Simulation summary

Boltzmann equation in r²SCAN+U, with Ni's mass set to 24.3 predicts that γ-Ni2SiO4 (temperature: 300, mass of: Ni, mass: 24.3) (remark: without scattering by spins) has a lattice thermal conductivity along the b axis at 300 K (BTE, r2SCAN+U) with the atomic mass of one element modified of 38.05 W/(m K) and a lattice thermal conductivity along the c axis at 300 K (BTE, r2SCAN+U, one element's mass altered) of 38.05 W/(m K). Boltzmann equation in r²SCAN+U, with K's mass set to 85.5 gives K3MoO4 (potassium molybdenum oxide) [P21/c] (temperature: 300, mass of: K, mass: 85.5) (remark: without scattering by spins) a lattice thermal conductivity along the b axis at 300 K (BTE, r2SCAN+U) with the atomic mass of one element modified of 0.72 W/(m K) and a lattice thermal conductivity along the c axis at 300 K (BTE, r2SCAN+U, one element's mass altered) of 0.54 W/(m K). Boltzmann equation in r²SCAN+U, with O's mass set to 32 gives VO [Pmmn] (temperature: 300, mass of: O, mass: 32.0) (remark: without scattering by spins) a lattice thermal conductivity along the b axis at 300 K (BTE, r2SCAN+U) with the atomic mass of one element modified of 62.87 W/(m K) and a lattice thermal conductivity along the c axis at 300 K (BTE, r2SCAN+U, one element's mass altered) of 57.31 W/(m K). Boltzmann equation in r²SCAN+U, with Ni's mass set to 24.3 predicts that MgNiO2 (magnesium nickel oxide) [P4/mmm] (temperature: 300, mass of: Ni, mass: 24.3) (remark: without scattering by spins) has a lattice thermal conductivity along the b axis at 300 K (BTE, r2SCAN+U) with the atomic mass of one element modified of 73.64 W/(m K) and a lattice thermal conductivity along the c axis at 300 K (BTE, r2SCAN+U, one element's mass altered) of 67.94 W/(m K). Boltzmann equation in r²SCAN+U, with Cd's mass set to 54.9 gives CdMn7In16O32 (cadmium manganese indium oxide) [P-43m] (temperature: 300, grain: 50, mass of: Cd, mass: 54.9) (remark: without scattering by spins) a lattice thermal conductivity along the b axis at 300 K (BTE, r2SCAN+U) with the atomic mass of one element modified of 18.97 W/(m K), a lattice thermal conductivity along the c axis at 300 K (BTE, r2SCAN+U, one element's mass altered) of 18.97 W/(m K) and a directionally averaged κL (300 K, 50 nm grains, r²SCAN+U phonon BTE, one element's mass modified) of 5.46 W/(m K). Boltzmann equation in r²SCAN+U, with As's mass set to 50.9 predicts that Ag2BiNi2As3O12 [I41/acd] (temperature: 300, mass of: As, mass: 50.9) (remark: without scattering by spins) has a lattice thermal conductivity along the b axis at 300 K (BTE, r2SCAN+U) with the atomic mass of one element modified of 1.73 W/(m K) and a lattice thermal conductivity along the c axis at 300 K (BTE, r2SCAN+U, one element's mass altered) of 1.70 W/(m K). Boltzmann equation in r²SCAN+U, with Al's mass set to 96 gives AlMoO3 (aluminum molybdenum oxide) [R3c] (temperature: 300, mass of: Al, mass: 96.0) (remark: without scattering by spins) a lattice thermal conductivity along the b axis at 300 K (BTE, r2SCAN+U) with the atomic mass of one element modified of 11.25 W/(m K) and a lattice thermal conductivity along the c axis at 300 K (BTE, r2SCAN+U, one element's mass altered) of 12.91 W/(m K). Boltzmann equation in r²SCAN+U, with Pt's mass set to 58.7 predicts that NiPtO3 (nickel platinum oxide) [R-3] (temperature: 300, mass of: Pt, mass: 58.7) (remark: without scattering by spins) has a lattice thermal conductivity along the b axis at 300 K (BTE, r2SCAN+U) with the atomic mass of one element modified of 27.41 W/(m K) and a lattice thermal conductivity along the c axis at 300 K (BTE, r2SCAN+U, one element's mass altered) of 19.98 W/(m K). Boltzmann equation in r²SCAN+U, with Ba's mass set to 226 predicts that BaCr2VO6 (barium chromium vanadium oxide) [Cmc21] (temperature: 300, mass of: Ba, mass: 226.0) (remark: without scattering by spins) has a lattice thermal conductivity along the b axis at 300 K (BTE, r2SCAN+U) with the atomic mass of one element modified of 10.36 W/(m K) and a lattice thermal conductivity along the c axis at 300 K (BTE, r2SCAN+U, one element's mass altered) of 2.93 W/(m K). Boltzmann equation in r²SCAN+U, with Cr's mass set to 27 predicts that Cr2TiV2O10 (chromium titanium vanadium oxide) [P21/c] (temperature: 300, mass of: Cr, mass: 27.0) (remark: without scattering by spins) has a lattice thermal conductivity along the b axis at 300 K (BTE, r2SCAN+U) with the atomic mass of one element modified of 14.30 W/(m K) and a lattice thermal conductivity along the c axis at 300 K (BTE, r2SCAN+U, one element's mass altered) of 8.67 W/(m K). Boltzmann equation in r²SCAN+U, with O's mass set to 48 gives CuPdO2 (copper palladium oxide) [Pmna] (temperature: 300, mass of: O, mass: 48.0) (remark: without scattering by spins) a lattice thermal conductivity along the b axis at 300 K (BTE, r2SCAN+U) with the atomic mass of one element modified of 37.84 W/(m K) and a lattice thermal conductivity along the c axis at 300 K (BTE, r2SCAN+U, one element's mass altered) of 41.08 W/(m K). Boltzmann equation in r²SCAN+U, with W's mass set to 96 gives WMo2O6 (tungsten molybdenum oxide) [P42/mnm] (temperature: 300, mass of: W, mass: 96.0) (remark: without scattering by spins) a lattice thermal conductivity along the b axis at 300 K (BTE, r2SCAN+U) with the atomic mass of one element modified of 28.79 W/(m K) and a lattice thermal conductivity along the c axis at 300 K (BTE, r2SCAN+U, one element's mass altered) of 26.68 W/(m K). Boltzmann equation in r²SCAN+U, with Mn's mass set to 72.6 gives NiMnCr2O6 [R3] (temperature: 300, mass of: Mn, mass: 72.6) (remark: without scattering by spins) a lattice thermal conductivity along the b axis at 300 K (BTE, r2SCAN+U) with the atomic mass of one element modified of 25.92 W/(m K) and a lattice thermal conductivity along the c axis at 300 K (BTE, r2SCAN+U, one element's mass altered) of 28.21 W/(m K). Boltzmann equation in r²SCAN+U, with O's mass set to 63.5 predicts that CuO (copper oxide) [P42/mmc] (temperature: 300, mass of: O, mass: 63.5) (remark: without scattering by spins) has a lattice thermal conductivity along the b axis at 300 K (BTE, r2SCAN+U) with the atomic mass of one element modified of 41.73 W/(m K) and a lattice thermal conductivity along the c axis at 300 K (BTE, r2SCAN+U, one element's mass altered) of 21.01 W/(m K). Boltzmann equation in r²SCAN+U, with Mg's mass set to 57 gives MgNiMnF6 (magnesium nickel manganese fluoride) [P42nm] (temperature: 300, mass of: Mg, mass: 57.0) (remark: without scattering by spins) a lattice thermal conductivity along the b axis at 300 K (BTE, r2SCAN+U) with the atomic mass of one element modified of 7.84 W/(m K) and a lattice thermal conductivity along the c axis at 300 K (BTE, r2SCAN+U, one element's mass altered) of 10.88 W/(m K). Boltzmann equation in r²SCAN+U, with Al's mass set to 52 predicts that AlCrB2O6 [R-3] (temperature: 300, grain: 20, mass of: Al, mass: 52.0) (remark: without scattering by spins) has a lattice thermal conductivity along the b axis at 300 K (BTE, r2SCAN+U) with the atomic mass of one element modified of 36.36 W/(m K), a lattice thermal conductivity along the c axis at 300 K (BTE, r2SCAN+U, one element's mass altered) of 31.83 W/(m K) and a directionally averaged κL (300 K, 20 nm grains, r²SCAN+U phonon BTE, one element's mass modified) of 10.56 W/(m K). Boltzmann equation in r²SCAN+U, with Ga's mass set to 27 gives Ga2Fe2As2O9 [Pbam] (temperature: 300, mass of: Ga, mass: 27.0) (remark: without scattering by spins) a lattice thermal conductivity along the b axis at 300 K (BTE, r2SCAN+U) with the atomic mass of one element modified of 6.75 W/(m K) and a lattice thermal conductivity along the c axis at 300 K (BTE, r2SCAN+U, one element's mass altered) of 8.88 W/(m K). Boltzmann equation in r²SCAN+U, with Cu's mass set to 20 predicts that CuZn4O5 [I-4] (temperature: 300, mass of: Cu, mass: 20.0) (remark: without scattering by spins) has a lattice thermal conductivity along the b axis at 300 K (BTE, r2SCAN+U) with the atomic mass of one element modified of 4.43 W/(m K) and a lattice thermal conductivity along the c axis at 300 K (BTE, r2SCAN+U, one element's mass altered) of 5.62 W/(m K). Boltzmann equation in r²SCAN+U+rVV10, with Ge's mass set to 28.1 predicts that Ni2GeO4 [Fd-3m] (temperature: 300, mass of: Ge, mass: 28.1) (remark: without scattering by spins) has a lattice thermal conductivity along the b axis at 300 K (BTE, r2SCAN+U) with the atomic mass of one element modified of 36.47 W/(m K) and a lattice thermal conductivity along the c axis at 300 K (BTE, r2SCAN+U, one element's mass altered) of 36.47 W/(m K). Boltzmann equation in r²SCAN+U, with Al's mass set to 58.9 predicts that Al2MnNiAg4O8 [P2/m] (temperature: 300, mass of: Al, mass: 58.9) (remark: without scattering by spins) has a lattice thermal conductivity along the b axis at 300 K (BTE, r2SCAN+U) with the atomic mass of one element modified of 26.13 W/(m K) and a lattice thermal conductivity along the c axis at 300 K (BTE, r2SCAN+U, one element's mass altered) of 27.94 W/(m K).